Simulation summary

HfMgNa2S4 in P2/m, monoclinic / r²SCAN / ΔE_hull: 10 meV atom⁻¹ / atomisation energy per atom: 4.46 eV per atom / density: 3.93 g/cm3 / E_form (SOC): -1.699 eV per atom
CsAgBi2O4 in C2/m / r2SCAN+rVV10 / ΔE_hull: 62 meV atom⁻¹ / atomisation energy per atom: 3.72 eV per atom / density: 7.07 g/cm3 / E_form (SOC): -1.060 eV per atom
AuPtCa2 in P21/m, monoclinic / r²SCAN / mean atomic volume: 24 Å³/atom
CrCoMgS4 in Imma, orthorhombic / r²SCAN / effective electron mass in the a direction: 0.71 m0 / c-axis electron effective mass: 0.80 m0 / effective electron mass in the b direction: 0.83 m0
Cd(PF6)Cl in P1 / r2SCAN+rVV10 shifted to the HSE06 gap / n∞: 1.55 / optical permittivity ε_opt: 2.41 / index of refraction at 589 nm: 1.57 / long-wavelength refractive-index anisotropy: 0.133 / optical birefringence at 589 nm: 0.147 / Abbe number: 54
AlNi5As2 in Immm, orthorhombic / r²SCAN / occupation n_4p per As atom: 3.7 / As 4p-band center vs. EF (occupied states): -4.87 eV
EuCs4Br6 in R-3c, rhombohedral / r2SCAN+rVV10 / magnetic moment per atom: 0.6 μ_B/atom
Ag3YCa in Cmcm, orthorhombic / r²SCAN / distance between nearest silver atoms: 2.67 Å / shortest Ca–Ag bond length: 3.06 Å / shortest Y–Ag bond length: 3.21 Å
YIn7 in Fm-3m / r²SCAN / ΔEf: -0.2 eV per atom
cubic MgO2 / r²SCAN / O quadrupolar coupling constant CQ (absolute value): 18.7 MHz / frequency of the uppermost O NQR line: 5.61 MHz
Er2Si2O7 in C2/m / r²SCAN / electron DOS effective mass: 0.50 m0 / conduction-band effective DOS at room temperature: 9e+18 cm⁻³ / CB1–CB2 separation: 1.25 eV / mh: 3.3 m0 / hole DOS effective mass: 4.3 m0 / Nv at room temperature: 2.3e+20 cm⁻³
LaCo2Sb2 in P4/nmm / r²SCAN / logarithmic derivative of the magnetic moment with respect to volume: 2.36 / bulk modulus (K): 107 GPa
In4MgAgSe8 in R3m, rhombohedral / r2SCAN+rVV10 / rigidity modulus: 9.9 GPa / Young's modulus of elasticity: 28.1 GPa / Poisson's ratio ν: 0.42 / density: 5.67 g/cm3 / bulk modulus (K): 61.5 GPa / elastic anisotropy index Aᵁ: 0.95
TiHfSi2O8 in I-4m2, tetragonal / r²SCAN / electron effective mass in the ab plane: 3.8 m0 / c-axis electron effective mass: 13 m0
NpLi6RbO6 in R-3m, rhombohedral / r²SCAN / Np-site μ_spin magnitude (incl. SOC): 1.71 μB / net spin moment μS from a spin-orbit calculation: 1.88 μB per formula unit
AlHfIr2 in P4/mmm, tetragonal / r²SCAN / average interband dielectric loss factor ε″ over the 800–2500 nm band: 13